Compound; Symmetry; Case; Theory; Result
Sr₂NiGe; #160; -; TM; "near-Fermi-level density of states (DOS, window half-width ≈ 0.2 eV) 0.883 states/eV per atom; ⟨vF⟩ 2.510 10⁵ m/s"
Al4Se3S3; Cm; -; HSE06+D3(BJ); me* 0.49 m_e
Hf3S5Te; R3; -; PET-OMat-S+D3(BJ) (machine-learned potential); enthalpy of formation -1.55 eV/atom
Sc₆SiS₅; #12; (010) face, thickness t = 16.5 Å; r²SCAN; "mean NN distance 2.582 Å; geometric slab thickness excluding atomic radii 15.00 Å; smallest interatomic separation 2.482 Å"
Ag₂CuSbSe₄; #121; (100) face, thickness t = 8.6 Å; BEEF-vdW; near-Fermi-level density of states (DOS, window half-width ≈ 0.2 eV) 0.543 states/eV per atom
Ge₂Bi₃SbTe₈; #1; neutral Te-on-Bi antisite (site 1 of 3), 28-atom cell, chemical potentials of the pure elements; LDA; formation enthalpy 1.05 eV
Ca4PtAu; C2/c; -; GGA-PBEsol; enthalpy of formation -0.65 eV/atom
chalcopyrite copper gallium telluride; -; Pb substitutional on Ga, site fraction 1/8; r²SCAN; "a-axis length 6.076 Å; c 12.16 Å; mean dopant–neighbour distance over the 4 closest atoms 2.967 Å; relative change in volume per atom 2.653 %"